r²SCAN on HSE06 geometries gives Ru at an interstitial site (Ru_{i}) in hexagonal gallium nitride (charge +1, spin 1/2, about Cs symmetry, nucleus: Ga with 4 N at 1.83 to 2.08 Å and 1 Ru at 2.28 Å, 2.28 Å from the atom with the most spin) (remark: this charge is never the stable one; the isotropic part lacks core polarization; in a test radical the isotropic part was over 25% off the all-electron value) a Fermi contact term for ⁶⁹Ga of -33.2 MHz and a b(⁶⁹Ga) (axial hf term, A∥ = a + 2b) of 0.85 MHz.